rhombohedral Ti2W2B4C3 (R-3m) was studied in DFT-r2SCAN, where its theoretical band gap E_g equals 0.0 eV.

Within DFT-HSE06, rutile palladium(II) fluoride (P42/mnm) is found to have a theoretical band gap E_g of 3.2 eV.